* Ag3PS4 (Pmn21), V substituting for P, 1 in 4: r²SCAN+SOC substitution energy -1.82 eV